process HF + Si(OH)3(CH2SiF3) → Si(OH)3(CH3) + SiF4 in the aqueous phase, pure water as a continuum only, non-dissociated solutes at 1 mol/L by DLPNO-CCSD(T)/CBS//B3LYP-D4 plus ωB97M-V/SMD solvation (remark: checked against only a few measurements; the continuum hydrates HF too weakly) → Gibbs energy of reaction at 25 °C -101.4 kJ/mol
amorphous In-Ga-Zn-O (In:Ga:Zn = 3:2:1), O atom (bonded to 2 In and 2 Ga; to 2 In and 1 Ga without the defect; 2.73 Å from the defect) at interstitial H (charge -1; as H on metal; nearest metals Zn at 1.8 Å, In at 1.8 Å, In at 2.7 Å, Zn at 3.3 Å and Zn at 3.3 Å) by r²SCAN (remark: not checked against measurements; a learned potential made the glass; usually not the lowest form at this charge; without the cell's charged background, about 0.2 eV higher per unit of positive charge; with the core hole its sign may differ) → initial-state O 1s binding-energy shift (relative to its element's mean in the defect-free film) 0.25 eV, initial-state O 1s binding-energy shift (relative to the same atom without the defect) 0.19 eV
OH-terminated m-HfO2(-111) (terminal OH: 2.3 nm⁻², bridging OH: 2.3 nm⁻²), surface O atom (bonded to 3 Hf, and to Zr of the adsorbate; 1.2 Å below the adsorbate-free surface's top heavy atom) beside the adsorbed product of the step O-Zr(C5H5)(NMe2)2* + H2O → O-Zr(C5H5)(NMe2)(OH)* + HNMe2 (earlier: ZrCp(NMe2)3 binds at O-H and loses NMe2 as HNMe2), coverage = 0.76/nm2 by PBEsol ΔSCF on r²SCAN+rVV10 geometries (remark: its lab check passed, but had no case like this; the product may have lower forms) → core-level O 1s binding energy (from the vacuum level of the adsorbate-free surface, calibrated to one measured line) 535.28 eV, core-level O 1s binding-energy shift (relative to the substrate's own line) -0.07 eV
Si-doped BAs (F-43m, 5.7×10²⁰ cm⁻³, 1.56% of As sites substituted), periodically doped with neutral impurities, r2SCAN cell parameters from before doping, excluding SOC by HSE06 on r²SCAN geometries (remark: this method missed its lab check) → calculated change in the band gap on doping (between the host-like band edges) -0.060 eV
luzonite Ga3AlAs4 (space group P-43m), Ge on Ga's site, an ordered alloy by DD-RSH-CAM (remark: a charge may not be stable; this method missed its lab check) → lowest stable charge -1 e
gaseous Ru(OH)Cl3 by ωB97X-D3(BJ) → dipole moment 1.57 D
tetragonal O3SrTi, vanadium incorporated on the Ti sublattice, charge 0, spin 1/2, about C1 symmetry, nucleus: Ti with 6 O at 1.87 to 2.05 Å, 3.87 Å from the atom with the most spin, mean of 2 alike by HSE (remark: some of the distortion may be the host's own) → net spin on the atom (in its Voronoi cell) 0.006 electrons, net d spin on the atom (in its PAW sphere) 0.006 electrons
W on Ga's site with added H near the interface of amorphous SiO2 on β-Ga2O3(-201), depth 2.6 Å in β-Ga2O3 (from interface 1) by HSE (remark: one site in one model) → net spin moment (charge state 0) 2 μB, largest Hirshfeld spin of one atom, on W (charge state 0) 1.51 μB
reaction Co(tmeda)(CH3)Cl* → Co(tmeda)Cl* + CH3* on Co(0001), tmeda: tetramethylethylenediamine by harmonic transition-state theory on rev-vdW-DF2 (remark: this method missed its lab check on barriers; a pose with a barely broken bond is lower; only an estimate, as no saddle converged) → log10 of the backward rate constant in s⁻¹ (300 °C, per site at unit coverages) 2.3
the reaction MoF2* → MoF* + F* on Si-terminated Mo5Si3(110) by harmonic transition-state theory on r²SCAN+rVV10//rev-vdW-DF2 (remark: the same calculation in rev-vdW-DF2 missed its lab check on barriers; no saddle, as the path falls straight to the products) → log10 of the forward rate constant in s⁻¹ (200 °C) 12.3, log10 of the forward rate constant in s⁻¹ (300 °C) 12.4, log10 of the forward rate constant in s⁻¹ (400 °C) 12.4, log10 of the backward rate constant in s⁻¹ (300 °C, per site at unit coverages) 8.1
GeSe2 (amorphous), reaction Ge-Se + HBr → Ge-Br + H-Se of one molecule with one Ge-Se bond, at one 2.51 Å bond picked as typical, with the attacked Ge bonded to 3 Se and 1 Ge, and the leaving Se to 3 Ge at angles of 105° and 111° to the bond by r²SCAN on r²SCAN+rVV10 geometries (remark: barely checked against measurements; a learned potential made the glass; probably about 0.2 eV too low, to judge by coupled cluster on molecules; the highest of 2 saddles; a higher saddle may lie on the way) → transition-state energy (relative to the free gas and the empty glass) 1.16 eV, activation barrier (from the molecule's lowest state beside the bond) 1.38 eV
Si40O70 model of amorphous SiOₓ with x = 1.75, reaction Si-O + H2 → Si-H + H-O of one molecule with one Si-O bond, single site selected for low E_TS, d(Si–O) = 1.65 Å, θ(Si–O–Si) = 146°, attacked Si bonded to 2 O + 2 Si, leaving O to 2 Si by r²SCAN on r²SCAN+rVV10 geometries (remark: the same calculation in r2SCAN+rVV10 missed its lab check on reaction energies; the glass is a bond-switching model) → reaction energy (from the free gas and the empty glass, negative if favourable) 1.27 eV
antipolar Pbca phase of HfO2 with Sc and V substituted on 6.25% and 6.25% of the cation sites, respectively, fully relaxed, single Hf28Sc2V2O64 SQS by DFT-LDA (remark: not checked against measurements) → shortest edge of the pseudocubic cell 4.920 Å, middle edge of the pseudocubic cell 4.981 Å, longest edge of the pseudocubic cell 5.150 Å
gaseous Co2(CO)8, name: dicobalt octacarbonyl by ωB97M-V//ωB97X-D3(BJ) (remark: spin-contaminated) → change in the anion's energy on relaxing from the neutral's geometry -0.68 eV
unmodified rhodium (111), ordered monolayer of the phosphonic acid C6H7O3P (R-PO(OH)2 → RPO3H* + ½ H2, R = phenyl), Γ = 4.02 molecules nm⁻², 2/cell by BEEF-vdW on rev-vdW-DF2 geometries (remark: this kind of calculation missed its lab check; such changes were mostly too negative) → change in work function on coating -1.50 eV
clean AlN(10-10) surface, etch step CF3I(g) → CF2 (on 1 Al) + F (on 1 Al) + I (on 1 Al), where the CF2 is held only through its F, with no bond from its C to the surface (CF3I breaking its C-I bond), computational cell spanning 0.93 nm² in the surface plane by r²SCAN+rVV10 (remark: not checked against measurements; a far lower form of the product probably exists) → reverse barrier 1.04 eV